First-principles data

We ran PBE on Sr3HfTi2O9 in P-3m1 and found that its effective mass of electrons is 0.58 m₀.

When ZrTiN2O in No. 8 (under 10 GPa pressure) is calculated with PBE, the effective mass of electrons is 1.14 m₀.

When SrC2N2Se2 in No. 15 (uniaxial strain ε = -1.2% along [001]) is calculated with PBEsol (remark: doubtful), the effective mass of electrons is 1.48 m₀.

When CdZn3Se2Te2 in Pm is calculated with PBEsol, the effective mass of electrons is 0.07 m₀.